Calculated properties

Calculations on Mo2BC (space group Cmcm) with DFT (r2SCAN) yield a shear modulus of elasticity of 195.7 GPa and a modulus of elasticity in tension of 491 GPa. When Mo2BC (Cmcm) is measured, the Young's modulus is 460 GPa (orthorhombic).
With DFT (r2SCAN), we obtain for monoclinic N3 P1 Si1 (space group No. 12) a shear modulus of elasticity of 237.3 GPa and a modulus of elasticity in tension of 560 GPa.
Calculations on hexagonal Co1 Pb1 Sc1 (space group No. 194) with DFT (r2SCAN) yield a shear modulus of elasticity of 43 GPa and a modulus of elasticity in tension of 111 GPa.
Calculations on TiVB4 (space group P6/mmm) with DFT (r2SCAN) yield a shear modulus of elasticity of 262 GPa and a modulus of elasticity in tension of 598 GPa.
With r²SCAN+rVV10, we obtain for AcThPSe3 (space group P21/m) a shear modulus of elasticity of 43 GPa and a modulus of elasticity in tension of 108 GPa.
With DFT (r2SCAN), we obtain for cubic sodium hexafluoroniobate (NaNbF6) (space group No. 225) a shear modulus of elasticity of 11 GPa and a modulus of elasticity in tension of 29 GPa.
With DFT (r2SCAN), we obtain for rhombohedral sodium trifluorostannate (NaSnF3) (space group No. 148) a shear modulus of elasticity of 6.8 GPa and a modulus of elasticity in tension of 16 GPa.
With DFT-PBE, we obtain for Ce2Os3Ir (space group P63/mmc) a shear modulus of elasticity of 31.9 GPa and a modulus of elasticity in tension of 91 GPa.
With DFT (r2SCAN), we obtain for tetragonal Al2 Cr1 Zn1 (space group No. 139) a shear modulus of elasticity of 78 GPa and a modulus of elasticity in tension of 183 GPa.
Calculations on tetragonal Au2 Sc1 (space group No. 139) (nonmagnetic calculation) with DFT (r2SCAN) yield a shear modulus of elasticity of 52 GPa and a modulus of elasticity in tension of 137 GPa.
With DFT (r2SCAN), we obtain for hexagonal Au1 Cd1 Pd6 (space group No. 187) a shear modulus of elasticity of 44 GPa and a modulus of elasticity in tension of 122 GPa.
With DFT-PBE, we obtain for orthorhombic Fe1 P1 Ta1 (space group No. 62) a shear modulus of elasticity of 144 GPa and a modulus of elasticity in tension of 366 GPa.